Computed values

| compound | space group | case | functional | result |
|---|---|---|---|---|
| arsenic selenide | C2/m | Ti substituting for As (3-fold site), 1/12 substitution | PBEsol+DMFT | largest long-lived d-shell local moment in the paramagnetic state 0.912 μB; maximum instantaneous local moment of a d shell 1.606 μB |
| Hf5CN4 | I4/mmm | neutral N-site vacancy (site 1 of 2), 50-atom simulation cell, with respect to the elemental phases | PET-OMat-S (machine-learned potential) | ΔEf 3.48 eV |